Computed values

| Formula | Space group | Method | Hill shear modulus [GPa] | Hill-averaged Young's modulus [GPa] | Maximum phonon frequency at Γ (simulation cell) [cm^-1] | Isotropic Poisson ratio (VRH) | Longitudinal sound speed in the polycrystalline material [km/s] | Polycrystalline transverse sound velocity [km/s] |
|---|---|---|---|---|---|---|---|---|
| AgCd<sub>3</sub>Nb<sub>6</sub> | Amm2, orthorhombic | PET-MAD-S 1.6 (machine-learned potential) | 42.44 | 113.8 | 216.9 | 0.341 | 4.450 | 2.186 |